DFT results

Pt$_2$InGa (P4/mmm) was studied in DFT-r2SCAN (remark: without LO-TO splitting), where its highest optical phonon frequency at Γ equals 183 cm⁻¹. Sr$_4$SnPbO$_8$ (C2/m) was studied in DFT-HSE06 (remark: doubtful: it includes the strain energy of another functional's geometry), where its enthalpy of formation equals -2.22 eV/atom.